Simulation summary

monoclinic hafnium oxide in #14, pair made of the H interstitial and a Hf monovacancy; hybrid DFT (HSE06) (remark: the host may rearrange around v_Hf–H_i(-5); v_Hf–H_i(-5) may not be converged); M_tot (q = -5) 0 μB
monoclinic zirconia, pair made of a Sc substitutional on Zr and a F substitutional on O; hybrid DFT (HSE06); M_tot (q = +1) 1 μB; M_tot (q = 0) 0 μB
2H-molybdenum disulfide in #194, pair made of a Ta substitutional on Mo and a C substitutional on S; hybrid DFT (HSE06); M_tot (q = -1) 0 μB; M_tot (q = -2) 1 μB
α-alumina, pair made of a Cl substitutional on O and a C substitutional on Al; hybrid DFT (HSE06) (remark: C_Al–Cl_O(-2) can rearrange into a lower defect; C_Al–Cl_O(-2) has rearranged away from the named sites; C_Al–Cl_O can rearrange into a lower defect); M_tot (q = -2) 0 μB